{"compound": "monoclinic SnPu2Tl3Te6", "space_group": "C2/m", "method": "r²SCAN+rVV10", "NN Pu–Te separation [Å]": 3.09, "NN Sn–Te separation [Å]": 3.17, "NN Tl–Te separation [Å]": 3.39}
{"compound": "hexagonal GaAgY", "space_group": "P-6m2", "method": "r2SCAN meta-GGA", "NN Ag–Ga separation [Å]": 2.65, "NN Y–Ga separation [Å]": 3.05, "NN Y–Ag separation [Å]": 3.13}
{"compound": "triclinic C24H20Mn3N10O10", "space_group": "P-1", "method": "r²SCAN+rVV10", "NN O–H separation [Å]": 0.98, "NN C–H separation [Å]": 1.08, "nearest-neighbour N–N distance [Å]": 1.15, "NN C–O separation [Å]": 1.25, "NN C–N separation [Å]": 1.34, "nearest-neighbour C–C distance [Å]": 1.38}
{"compound": "triclinic Nb2P4O15", "space_group": "P-1", "method": "r2SCAN meta-GGA", "NN P–O separation [Å]": 1.47, "NN Nb–O separation [Å]": 1.69}